Computed values

Within vdW-DF3-opt1, an isolated sheet of GaSnTe (R-3m, no. 166) (1 layer thick) is found to have a heat of formation of -0.09 eV per atom.